First-principles data

When MgCo6SbAs3 (P-6m2) is calculated with r2SCAN meta-GGA, the heat of formation is -0.1 eV per atom.
When cubic CoGaIrNi (F-43m, no. 216) is calculated with r2SCAN meta-GGA, the site-resolved magnetic moment (Co) is 1.74 μB, the site-resolved magnetic moment (Ni) is 0.91 μB, the site-resolved magnetic moment (Ir) is 0.29 μB and the site-resolved magnetic moment (Ga) is -0.04 μB.